Calculated properties

At the HSE06 ΔSCF on r2SCAN geometries level, the tungsten–oxygen complex (W_Hf–O_i) in HZO (HfZrO4) (No. 7) (polar orthorhombic phase, Hf and Zr in alternate (001) planes, charge +2, on the O site with 2 Zr at 2.04 to 2.16 Å and 1 Hf at 2.13 Å, atom: Zr with 8 O at 2.09 to 2.32 Å, 2.1 Å from the defect) (remark: such values missed their lab check, which had only other elements) shows a Zr 3d core-level shift relative to the perfect crystal of 0.29 eV.
According to PBEsol ΔSCF on r2SCAN geometries, ruthenium on the zirconium site (Ru_Zr) in monoclinic zirconia (charge -2, atom: Zr with 7 O at 1.97 to 2.29 Å, 3.9 Å from the defect) (remark: such values missed their lab check, which had only other elements) has a Zr 3d core-level shift relative to the perfect crystal of -0.93 eV.
According to PBEsol ΔSCF on r2SCAN geometries, C on O's site next to Zr on Si's site in α-quartz SiO2 (P3221) (charge +2, atom: Zr with 5 O at 1.88 to 2.57 Å and 1 C at 2.24 Å, part of the defect) (remark: such values missed their lab check, which had only other elements) has a Zr 3d XPS chemical shift vs. Zr on the Si site (q = 0) of 2.05 eV.
According to PBEsol ΔSCF on HSE06 geometries, a Zr atom (bonded to 5 O at 1.88 to 2.22 Å; 1.3 Å into the monoclinic ZrO2 from the interface) in a stack of monoclinic ZrO2(001)/amorphous SiO2 stack (remark: atoms' shifts narrowly missed their lab check; one small model of the interface) has a Zr 3d core-level shift (CLS) referenced to the mean binding energy within the m-ZrO2 layer of -0.08 eV, an initial-state part of the Zr 3d shift (relative to the mean line inside the monoclinic ZrO2) of -0.27 eV and a final-state (screening) part of the Zr 3d shift (relative to the mean line inside the monoclinic ZrO2) of 0.19 eV.
At the HSE06 ΔSCF level, a Zr atom (bonded to 6 O at 2.04 to 2.25 Å; 2.3 Å from the defect's centre; 1.0 Å into the orthorhombic Hf0.5Zr0.5O2 from the interface) at an O vacancy (charge -1; spin moment 1 μB; 0.3 Å into the orthorhombic Hf0.5Zr0.5O2 from the interface) in a stack of o-Hf0.5Zr0.5O2(100)/a-SiO2 heterostructure (remark: atoms' shifts narrowly missed their lab check; one small model of the interface; the alloy is an ordered stand-in; the mean of any spin-split line; includes a move of the unpaired electrons, which photoemission may not show) shows a ΔBE (Zr 3d, same atom, with defect minus without) of -2.06 eV.
According to HSE06 ΔSCF, a Zr atom (bonded to 6 O at 2.02 to 2.32 Å; 2.4 Å from the defect's centre; 5.0 Å into the amorphous ZrO2 from the interface) at an O vacancy (charge +1; spin moment 1 μB; 3.1 Å into the amorphous ZrO2 from the interface) in a stack of amorphous ZrO2 on amorphous Al2O3 (remark: atoms' shifts narrowly missed their lab check; one small model of the interface; the mean of any spin-split line; includes a wider rearrangement of the stack; includes a move of the unpaired electrons, which photoemission may not show) has a ΔBE (Zr 3d, same atom, with defect minus without) of -0.34 eV.